[r2SCAN] Heusler Ni2MnGe: log moment slope with log volume = 0.50, hydrostatic bulk modulus = 173 GPa